{"formula": "low-density a-InGaZnO4 (ρ = 5.53 g/cm³)", "case": "Zn atom (bonded to 4 O; 3.97 Å from the defect) at an O vacancy holding one H (charge +1; as H on metal; the missing O was bonded to 1 In and 2 Zn; nearest metals Zn at 1.5 Å, Zn at 1.6 Å, In at 2.5 Å, Ga at 2.9 Å and Zn at 3.4 Å)", "xc": "DFT-r2SCAN", "remark": "not checked against measurements; a learned potential made the glass; without the cell's charged background, about 0.2 eV higher per unit of positive charge; with the core hole its sign may differ", "initial-state Zn 1s core-level binding energy shift relative to the Zn average in the defect-free film [eV]": -0.44, "initial-state chemical shift of the Zn 1s XPS binding energy from the same atom's defect-free value [eV]": -0.07}
{"formula": "atomic Zn adlayer on Co(0001)", "case": "surface cell area 0.85 nm²", "xc": "r2SCAN+rVV10//rev-vdW-DF2", "remark": "not checked against measurements; lies above a mixture of thinner and denser layers in rev-vdW-DF2; its magnetic state may differ from rev-vdW-DF2's", "average adsorption energy per adsorbate at a coverage of 9.4 nm⁻² (negative if bound) [eV]": -1.94}
{"formula": "NH3 adsorbed on Al/Sc-terminated Al3Sc(111)", "xc": "detailed balance with unit sticking on r2SCAN+rVV10//rev-vdW-DF2", "remark": "the same calculation in rev-vdW-DF2 missed its lab check on binding energies", "log10(k_d/s⁻¹) for desorption at 200 °C": 4.1, "log10(k_d/s⁻¹) for desorption at 300 °C": 6.0, "log10(k_d/s⁻¹) for desorption at 400 °C": 7.2}
{"formula": "rutile TiO2 supercell (8 formula units) with 1 Ge substituting for Ti", "case": "(110)-oriented film, in-plane lattice fixed to that of IrO2, space group Cm (No. 8), axes as in undistorted rutile, chosen so that a ≤ b", "xc": "DFT-PBEsol", "remark": "not checked against measurements; for one orientation of the dopants; the cell is polar, so this may be a frozen ferroelectric's response; undoped rutile TiO2 comes out much too soft; includes local shifts around the defects", "ionic contribution to the polarization based on formal charges [μC/cm2]": 31.5}
{"formula": "amorphous SiO2 with 4.1 OH per 100 Å² of surface", "case": "reaction O-H* + HfCp(NMe2)3 → O-Hf(C5H5)(NMe2)2* + HNMe2 (HfCp(NMe2)3 = (cyclopentadienyl)tris(dimethylamido)hafnium) at a full inhibitor layer of acetic acid (bound by AcOH + OH* → C2H3O2* + H2O; 3.4 per nm²), at a gas pressure of 10 Pa, in a 1.45 nm² simulation cell", "xc": "transition-state theory on HSE06-D3(BJ)//r2SCAN+rVV10", "remark": "not checked against measurements; an unconfirmed saddle; one patch of a glass that a learned potential made; the slab has a lower form; with estimated vibrations", "Arrhenius E_a of the reaction from the adsorbed state at 250 °C [eV]": 0.95, "log10 of the rate constant from the adsorbed state in s⁻¹ at 250 °C": 1.1, "log10 k_r (reverse reaction, k_r in s⁻¹) at 250 °C": 12.5, "log10 γ (γ = reaction probability per collision) at 250 °C": -11.2}
{"formula": "zinc-blende GaAs", "sg": "F-43m", "case": "Bi-for-Ga substitution", "xc": "DFT-HSE06", "minimum Bi–As interatomic distance in charge state +2 [angstrom]": 2.67, "off-center distance of the Bi dopant, charge state +2 [angstrom]": 0.08, "minimum Bi–As interatomic distance in charge state +1 [angstrom]": 2.70, "off-center distance of the Bi dopant, charge state +1 [angstrom]": 0.03, "minimum Bi–As interatomic distance in charge state 0 [angstrom]": 2.71, "off-center distance of the Bi dopant, charge state 0 [angstrom]": 0.41}
{"formula": "beta-Si3N4", "sg": "P63/m", "case": "Cr-for-Si substitution, charge +1, spin 1/2, about Cs symmetry, nucleus: Si with 4 N at 1.72 to 1.77 Å, 3.06 Å from the atom with the most spin", "xc": "DD-PBE0 on HSE06 geometries", "remark": "the isotropic part lacks core polarization", "²⁹Si isotropic hyperfine coupling constant [MHz]": -10.9, "axial component b of the ²⁹Si hyperfine tensor (A∥ = a + 2b) [MHz]": -1.37}
{"formula": "gas-phase reaction GaH2Et → GaHEt + H", "xc": "a collision-limit estimate on PBE0-D3(BJ)", "remark": "not checked against measurements", "log10 of the upper limit to the high-pressure-limit rate constant (s⁻¹) at 200 °C": -18.9, "log10 of the upper limit to the high-pressure-limit rate constant (s⁻¹) at 300 °C": -12.6, "log10 of the upper limit to the high-pressure-limit rate constant (s⁻¹) at 400 °C": -8.3}
{"formula": "4H-SiC", "case": "complex of antisite C on the Si sublattice and a H interstitial defect, at a hexagonal (h) Si lattice site, total spin moment 0 μB in the +1 charge state and 1 μB in the 0 charge state, a metastable rather than ground state in the +1 charge state", "xc": "DFT-r2SCAN", "remark": "such energies were too low in their lab check", "vertical optical emission energy, conduction band to defect, charge +1 before capture [eV]": 1.24, "vertical absorption energy for exciting an electron from the defect at charge 0 to the conduction band [eV]": 1.87, "vertical PL energy, valence band hole captured by the defect at q = 0 [eV]": 0.74, "E_opt (vertical), hole photoionization to the valence band from charge +1 [eV]": 1.37}
{"formula": "corundum (Al2O3)", "case": "complex of a C-for-Al substitution and an Al vacancy, charge 0, spin 1, about C1 symmetry, nucleus: O with 3 Al at 1.87 to 1.94 Å, 5.09 Å from the atom with the most spin", "xc": "DFT-HSE06", "remark": "the ground state is unsure", "smallest-magnitude principal value of the ¹⁷O hyperfine tensor [MHz]": 35.1, "¹⁷O A-tensor eigenvalue of intermediate magnitude [MHz]": 35.5, "¹⁷O principal hyperfine coupling constant (largest in magnitude) [MHz]": -148, "A_iso^core(¹⁷O) [MHz]": 51.1}
{"formula": "O-vacancy center near the dielectric/semiconductor interface of HfO2/SiO2/s-Si0.75Ge0.25(001) (strained to Si)", "case": "0.7 Å into the amorphous SiO2 from interface 1, the upper (001) face of Si0.75Ge0.25 against SiO2, total charge 0, reaction: Si-Si + H2 → Si-H + H-Si", "xc": "r2SCAN+rVV10", "remark": "one path at one site in one model; not checked against measurements", "apparent reaction barrier measured from the isolated neutral site and gaseous H2 [eV]": 1.50, "ΔE_FS vs. neutral site + H2(g) [eV]": -0.83}
{"formula": "bare molybdenum(110)", "case": "tetrakis(dimethylamido)hafnium adsorbed on a full inhibitor layer of butanethiol (bound by BuSH → C4H9S* + ½ H2; 5.9 per nm²), less one molecule per cell,, at a gas pressure of 10 Pa, in a 1.54 nm² simulation cell", "xc": "transition-state theory on rev-vdW-DF2//r2SCAN+rVV10", "remark": "not checked against measurements; with estimated vibrations", "log10 of the equilibrium fractional coverage by the intact molecule at 250 °C, ignoring reactions": -11.2}